First-principles data

We ran PBEsol ΔSCF on r2SCAN+rVV10 geometries on a C atom (bonded to H, N and C) of intact adsorbed pyridine on clean, symmetrically dimerized (2×1) diamond(100) surface (coverage 0.99 × 10¹⁴ cm⁻²) and found that its C 1s BE (vs. E_vac of the adsorbate-free surface, one-point calibration to experiment) is 291.02 eV and its C 1s BE shift from the substrate signal is -0.04 eV.